Calculated properties

tetragonal HfTaNbC$_3$ (No. 99); PET-OMat-S (machine-learned potential); shear modulus (Hill average) 174.2 GPa; Young's modulus (Hill average) 431.2 GPa; elastic constant C11 501.0 GPa; elastic constant C12 200.9 GPa; elastic constant C13 119.4 GPa; elastic constant C33 585.1 GPa
PbTe3 (P4/mmm); SevenNet-0 (machine-learned potential); shear modulus (Hill average) 14.16 GPa; Young's modulus (Hill average) 38.12 GPa; elastic constant C11 63.07 GPa; elastic constant C12 45.34 GPa; elastic constant C13 15.41 GPa; elastic constant C33 93.30 GPa
Cd4SSe2Te (Cmmm); PBEsol; shear modulus (Hill average) 28.58 GPa; Young's modulus (Hill average) 75.32 GPa; Poisson's ratio (Hill average) 0.318; longitudinal speed of sound in a polycrystal 3.911 km/s; transverse speed of sound in a polycrystal 2.021 km/s; elastic Debye temperature 237.7 K
monoclinic Cd₂Hg₂SeSTe₂ (#6); PET-OMat-S (machine-learned potential); shear modulus (Hill average) 13.44 GPa; Young's modulus (Hill average) 36.20 GPa; highest zone-centre vibration of the computed cell 229.2 cm⁻¹; energy of mixing from CdHgSeTe and CdHgSTe in the Pm structure 4.817 meV/atom; Poisson's ratio (Hill average) 0.346; longitudinal speed of sound in a polycrystal 2.999 km/s